Within r²SCAN+rVV10, Sr$_{5}$InSe$_{6}$ (C2/m, no. 12) is found to have an atomic volume of 30 Å3/atom.

Within r²SCAN shifted to the HSE06 gap, BaAgScS$_{3}$ (Pnma, no. 62) is found to have a refractive index extrapolated to infinite wavelength of 2.49, an electronic contribution to the dielectric constant of 6.22, a 589 nm refractive index of 2.71, a birefringence Δn at long wavelengths of 0.081, a birefringence at 589 nm of 0.141 and a direct absorption onset at α = 1 μm⁻¹ of 2.58 eV.

Within r2SCAN meta-GGA, L1₀-ordered AgAu is found to have a real part ε$_{1}$ of the complex permittivity for 633 nm light of -15 and an imaginary permittivity ε″ at 633 nm of 2.3.

Within r2SCAN meta-GGA, Sr2In5Ga3 (P-4m2) is found to have a ρλ figure of merit along the worst transport axis of 92.0 ×10⁻¹⁶ Ω m².

Sr2Pd6ZnB (R-3m, no. 166) was studied in r2SCAN meta-GGA, where its shortest Pd–B distance equals 2.09 Å, its shortest Pd–Zn distance equals 2.58 Å and its shortest Sr–Pd distance equals 3.08 Å.

Ba$_{2}$MgHfS$_{5}$ (Cmc2$_{1}$, no. 36) was studied in r²SCAN+rVV10, where its atomic volume equals 25 Å3/atom.

Within r2SCAN meta-GGA, K$_{2}$Mg$_{2}$Nb$_{4}$O$_{13}$ (C2/m, no. 12) is found to have an EFG tensor eigenvalue V$_{zz}$ for K of 2.06 ×10²¹ V/m², an EFG asymmetry (K) of 0.81, an abs(C$_{Q}$) for K of 3.01 MHz, a highest-frequency K NQR line of 1.66 MHz, an EFG tensor eigenvalue V$_{zz}$ for Mg of -1.10 ×10²¹ V/m² and an EFG asymmetry (Mg) of 0.71.

Ta$_{3}$GaC (Cmcm, no. 63) was studied in r2SCAN meta-GGA, where its occupation n_2p per C atom equals 3.3 and its occupied C 2p band centre relative to E$_{F}$ equals -4.86 eV.